Calculated properties

According to PBEsol ΔSCF on r2SCAN+rVV10 geometries, a surface O atom (bonded to O and 3 Hf; 1.3 Å below the adsorbate-free surface's top heavy atom) beside reacted XeF2 (split into Xe (on Hf) and 2 × F (on Hf)) on hydroxylated monoclinic HfO2 (-111) facet with 2.3 terminal OH and 2.3 μ-OH groups per nm² (adsorbate coverage of 0.76 per nm²) (remark: its lab check passed, but had no case like this; other products may be lower; less sure, as electrons probably drifted into a level that the hole pulls down) has an O 1s core-electron binding energy (CEBE) from the adsorbate-free substrate's vacuum level on a scale anchored to one measured line of 538.12 eV and an O 1s core-level shift with respect to the substrate line of 2.77 eV.
At the optB88-vdW//rev-vdW-DF2 level, the reaction Al(iPr-amd)(C2H5)2* → Al(iPr-amd)(C2H5)* + C2H5* on Al/Co-terminated CoAl(110) (iPr-amd: N,N'-diisopropylacetamidinate) (remark: this method puts whole depositions too far uphill) shows a ΔrE for separately adsorbed species of -0.75 eV.
According to HISS, O_i in amorphous InGaZnO4 with a low mass density of 5.24 g/cm³ (at a site where it rests at charge 0 as a peroxide ion, with O bonded to Ga at 1.87 Å, Zn at 2.11 Å, and O bonded to Ga at 1.91 Å, In at 2.54 Å, Fermi level at the conduction band minimum, against ½O2) (remark: a learned potential made the glass; not checked against measurements, and a related check on crystals missed; one site in one model) has a formation energy of the defect in the 0 charge state of 1.27 eV and a formation energy of the defect in the -2 charge state of -2.03 eV.
At the PBEsol on HSE06 geometries level, a N interstitial (N_{i}) in c-BN (charge state 0, S = 1/2, approximate D2 symmetry) shows a sum of B atomic spin populations of 0.12 electrons and a sum of N atomic spin populations of 0.88 electrons.